A sheet of Bi2Sc2SeTe5 was studied in optB86b-vdW (remark: doubtful), where its E_vac − E_CBM equals 4.41 eV.
A nanosheet of GeSe2 (+3.2% biaxial strain in its plane) was studied in PBE+D3, where its E_vac − E_CBM equals 6.00 eV.
A nanosheet of GeSe (+0.5% biaxial strain in its plane) was studied in HSE (remark: doubtful), where its E_vac − E_CBM equals 3.04 eV.
A nanosheet of ZrSeTe was studied in r²SCAN (remark: doubtful), where its E_vac − E_CBM equals 5.19 eV.
Within GGA-PBEsol, a nanosheet of As2Te3 is found to have an E_vac − E_CBM of 4.12 eV.
Within GGA-PBE, a nanosheet of ordered W0.5Mo0.5Se2 (+1.5% uniaxial strain in its plane, at right angles to a shortest lattice vector) is found to have an E_vac − E_CBM of 3.71 eV.
Within GGA-PBEsol, a nanosheet of ZrNCl (-1.5% uniaxial strain in its plane, at right angles to a shortest lattice vector) is found to have an E_vac − E_CBM of 4.73 eV.
Within GGA-PBE, a nanosheet of TlBr (+1.6% biaxial strain in its plane) is found to have an E_vac − E_CBM of 2.49 eV.
Within MS2, a sheet of Ge2SeTe is found to have an E_vac − E_CBM of 3.73 eV.
Within PW91, a nanosheet of Ge2BiSb3Te8 (+2.25% biaxial strain in its plane) (remark: doubtful) is found to have an E_vac − E_CBM of 4.62 eV.
A nanosheet of CdI2 was studied in r²SCAN, where its E_vac − E_CBM equals 3.43 eV.
Within r²SCAN, a sheet of WMoS4 (+0.5% biaxial strain in its plane) is found to have an E_vac − E_CBM of 4.27 eV.
A sheet of W2MoS4Se2 (+4% biaxial strain in its plane) was studied in MS2 (remark: doubtful), where its E_vac − E_CBM equals 4.80 eV.
Within LDA, a nanosheet of InBi3Se3Te3 is found to have an E_vac − E_CBM of 5.19 eV.
Within GGA-PBE, a nanosheet of Sn3S4Se2 (+1% biaxial strain in its plane) (remark: doubtful) is found to have an E_vac − E_CBM of 4.91 eV.
A nanosheet of InS (+2.4% uniaxial strain along a shortest lattice vector) was studied in GGA-PBEsol, where its E_vac − E_CBM equals 4.62 eV.